Computed values

With r2SCAN+rVV10, we obtain for an adatom of Al on free-standing monolayer GeSe (puckered) (remark: the same atoms are lower as another defect; such values missed their lab check) a (+/0) defect level above the top of the valence band of 0.88 eV, a (+/0) defect level below the bottom of the conduction band of 0.73 eV, a (+1/0) charge transition level relative to the vacuum level of -4.11 eV, a (0/-) defect level above the top of the valence band of 1.05 eV, a (0/-) defect level below the bottom of the conduction band of 0.55 eV and a (0/-1) charge transition level relative to the vacuum level of -3.93 eV. Calculations on a Re atom occupying a Ti lattice site in antiferrodistortive STO (μ_tot(q = +3) = 0 μB, μ_tot(q = +2) = 1 μB) with r2SCAN meta-GGA (remark: depends on the cell's size; may include a distortion of the host itself; this method missed its lab check) yield a (3+/2+) defect level above the top of the valence band of 1.61 eV and a (3+/2+) defect level below the bottom of the conduction band of 0.69 eV. With PBEsol on r2SCAN geometries, we obtain for interstitially incorporated Mo in amorphous Ga₂O₃ (lowest-energy site per supercell, averaged over supercells) (remark: not checked against measurements; a learned potential made the glass; charge or spin leaves the guest in some cells; this method may prefer other sites) a (5+/4+) defect level above the top of the valence band of 0.77 eV. With HSE06 hybrid DFT, we obtain for a Ba atom occupying a Ge lattice site in cristobalite-like germanium diselenide (I4̄2d) (remark: a charge may not be stable; the host's gap may be too narrow) a (2+/+) defect level above the top of the valence band of 0.61 eV, a (2+/+) defect level below the bottom of the conduction band of 1.83 eV, a (+/0) defect level above the top of the valence band of 0.70 eV and a (+/0) defect level below the bottom of the conduction band of 1.75 eV. With DD-r2SCAN, we obtain for a Hf atom occupying a Si lattice site next to a N vacancy defect in beta-silicon nitride (P6₃/m) (lowest-energy configuration for each charge state) (remark: not checked against measurements) a (+/0) defect level above the top of the valence band of 2.66 eV, a pressure coefficient of ε(+1/0) − E_V of 9 meV/GPa and a pressure coefficient of E_C − ε(+1/0) of 5 meV/GPa. Calculations on a vacancy of As in cubic BAs (F-43m) (net spin 1 μB at charge 0 and 0 μB at charge -1) with HSE06 hybrid DFT (remark: the same atoms are lower as another defect; the spin is unsure; may be a broken-symmetry spin state) yield a (0/-) defect level above the top of the valence band of 1.10 eV and a (0/-) defect level below the bottom of the conduction band of 0.72 eV. Calculations on a Sn atom occupying a Sb lattice site in cubic Al₄Sb₃As (P4̄3m) (ordered alloy) with HSE06 hybrid DFT (remark: spin-orbit coupling matters here, and is left out; not converged with the cell's size; a charge may not be stable; not checked against measurements) yield a (+/0) defect level above the top of the valence band of 0.01 eV and a (+/0) defect level below the bottom of the conduction band of 1.41 eV. Calculations on S site substituted by CH in free-standing 2D 1T-ZrS₂ with r2SCAN+rVV10 (remark: such values missed their lab check) yield a (2+/+) defect level above the top of the valence band of -0.58 eV, a (2+/+) defect level below the bottom of the conduction band of 2.12 eV, a (+2/+1) charge transition level relative to the vacuum level of -7.38 eV, a (+/-) defect level above the top of the valence band of 0.57 eV, a (+/-) defect level below the bottom of the conduction band of 0.97 eV and a (+1/-1) charge transition level relative to the vacuum level of -6.23 eV. With r2SCAN meta-GGA, we obtain for Ga on Si's site next to O on C's site in 4H-SiC (P63mc) (in its lowest form at each charge) (remark: its two charges lie on unlike sites or axes; not checked against measurements) a (+/0) defect level above the top of the valence band of 2.22 eV, a pressure coefficient of ε(+1/0) − E_V of 17 meV/GPa and a pressure coefficient of E_C − ε(+1/0) of -15 meV/GPa. Calculations on free-standing 2H-phase MoTe₂ monolayer with one Te atom replaced by CH₂ with HSE06 hybrid DFT (remark: such values missed their lab check) yield a (0/-) defect level above the top of the valence band of 1.37 eV, a (0/-) defect level below the bottom of the conduction band of 0.20 eV and a (0/-1) charge transition level relative to the vacuum level of -3.85 eV. Calculations on a Nb atom occupying a Zn lattice site in cubic MgZn₃Se₄ (P4̄3m) (ordered alloy) with DD-RSH-CAM (remark: less sure for a partly filled d or f shell; a charge may not be stable) yield a (3+/2+) defect level above the top of the valence band of 0.24 eV and a (3+/2+) defect level below the bottom of the conduction band of 3.13 eV. Calculations on Mg on a lattice site next to H at an interstitial site in diamond (carbon) (lowest-energy configuration for each charge state) with r2SCAN meta-GGA (remark: the spin is unsure) yield a (+/0) defect level above the top of the valence band of 0.77 eV, a pressure coefficient of ε(+1/0) − E_V of -2 meV/GPa and a pressure coefficient of E_C − ε(+1/0) of 7 meV/GPa. Calculations on As on a lattice site next to Cl at an interstitial site in diamond cubic silicon (Fd3̄m) (total magnetic moment 1 μB for q = +1 and 0 μB for q = 0, metastable configuration at q = 0) with DD-r2SCAN (remark: one charge is never the lowest (negative U)) yield a (+/0) defect level above the top of the valence band of 0.80 eV and a (+/0) defect level below the bottom of the conduction band of 0.35 eV. Calculations on an extra Co atom in amorphous As2Se3 (mean over cells' lowest sites) with r2SCAN meta-GGA (remark: not checked against measurements; a learned potential made the glass; the guest binds to a flaw of the glass in some cells) yield a (2+/+) defect level above the top of the valence band of 0.14 eV, a (+/0) defect level above the top of the valence band of 0.37 eV and a (0/-) defect level above the top of the valence band of 0.82 eV. Calculations on a N atom occupying an O lattice site next to a W atom occupying a Hf lattice site in HZO (HfZrO₄) (Pc) (ordered alloy, lowest-energy configuration for each charge state) with r2SCAN meta-GGA (remark: its two charges lie on unlike sites or axes; not checked against measurements) yield a (0/-) defect level above the top of the valence band of 3.38 eV, a pressure coefficient of ε(0/-1) − E_V of -9 meV/GPa and a pressure coefficient of E_C − ε(0/-1) of 22 meV/GPa. With HISS, we obtain for an Al self-interstitial in alpha-aluminum oxide (μ_tot(q = +2) = 1 μB, μ_tot(q = +1) = 0 μB) (remark: one charge is never the lowest (negative U); this method missed its lab check) a (2+/+) defect level above the top of the valence band of 6.93 eV and a (2+/+) defect level below the bottom of the conduction band of 2.52 eV. With r2SCAN with HSE06 band edges, we obtain for a Mn atom occupying an Al lattice site in luzonite Ga₃AlAs₄ (P4̄3m) (ordered alloy) (remark: not converged with the cell's size; less sure for a partly filled d or f shell; this method missed its lab check) a (0/-) defect level above the top of the valence band of 0.25 eV and a (0/-) defect level below the bottom of the conduction band of 1.42 eV. With HISS, we obtain for a C atom occupying a B lattice site in cubic boron nitride (BN) (F4̄3m) (μ_tot(q = 0) = 1 μB, μ_tot(q = -1) = 0 μB) (remark: one charge is never the lowest (negative U); this method missed its lab check) a (0/-) defect level above the top of the valence band of 5.51 eV and a (0/-) defect level below the bottom of the conduction band of 1.14 eV. With r2SCAN with HSE06 band edges, we obtain for a Pt atom occupying a Ce lattice site in ceria (cerium dioxide) (Fm3̄m) (remark: spin-orbit coupling matters here, and is left out; less sure for a partly filled d or f shell; r2SCAN misplaces the host's 4f levels; an unsure finite-size correction; the host's gap may be too narrow) a (6+/3+) defect level above the top of the valence band of 0.93 eV and a (6+/3+) defect level below the bottom of the conduction band of 2.70 eV. Calculations on an Al atom occupying a La lattice site in cubic lanthana (Wyckoff position 24d, coordinated by 6 O at an average distance of 2.45 Å) with HSE06 hybrid DFT (remark: r2SCAN misplaces the host's 4f levels; a charge may not be stable; the host's gap may be too narrow) yield a (-/2-) defect level above the top of the valence band of 4.77 eV and a (-/2-) defect level below the bottom of the conduction band of 0.17 eV. Calculations on a Cu atom occupying an Al lattice site in tetragonal Al₂SbAs (P4̄m2) (ordered alloy) with HSE06 hybrid DFT (remark: spin-orbit coupling matters here, and is left out; less sure for a partly filled d or f shell; this method missed its lab check) yield a (0/-) defect level above the top of the valence band of 0.37 eV, a (0/-) defect level below the bottom of the conduction band of 0.97 eV, a (-/2-) defect level above the top of the valence band of 0.97 eV and a (-/2-) defect level below the bottom of the conduction band of 0.37 eV. With HSE06 hybrid DFT, we obtain for a vacancy of Si next to interstitial O in zinc-blende SiGe (F-43m) (an ordered alloy, net spin 0 μB at charge 0 and 1 μB at charge -1) (remark: the same atoms are lower as another defect) a (0/-) defect level above the top of the valence band of 0.51 eV and a (0/-) defect level below the bottom of the conduction band of 0.58 eV. Calculations on Li at an interstitial site in rhombohedral antimony(III) telluride with DD-RSH-CAM + a hydrogenic model with r2SCAN's band mass (remark: an unsure finite-size correction; a lower state may be missing; spin-orbit coupling matters here, and is left out; this method missed its lab check) yield a (+/0) defect level above the top of the valence band of 0.28 eV and a (+/0) defect level below the bottom of the conduction band of 0.00 eV. Calculations on a Nb atom occupying a Pb lattice site in rhombohedral PZT 50/50 (Pb₂ZrTiO₆) (R3m) (Wyckoff 3a site, 9-fold coordinated by O, mean neighbour distance 2.77 Å) with HSE06 hybrid DFT (remark: less sure for a partly filled d or f shell; the host's gap is unsure) yield a (0/-) defect level above the top of the valence band of 3.48 eV and a (0/-) defect level below the bottom of the conduction band of 0.44 eV.